Computed values

With r2SCAN ΔSCF on r2SCAN+rVV10 geometries, we obtain for a surface Rh atom (bonded to 9 Rh, and to Ti of the adsorbate; level with the adsorbate-free surface's top heavy atom) beside intact adsorbed TiF4 on bare Rh(111) slab (coverage 1.01 per nm²) (remark: its lab check passed, but had no case like this) a binding energy of the Rh 3d5/2 photoemission line (zero at the Fermi level, calibrated using one measured line) of 306.98 eV, a Rh 3d5/2 CLS relative to the substrate component of -0.24 eV, a Rh 3d5/2 BE shift from the substrate line (initial-state part only) of -0.54 eV and a final-state term of ΔEB(Rh 3d5/2) relative to the substrate peak of 0.30 eV.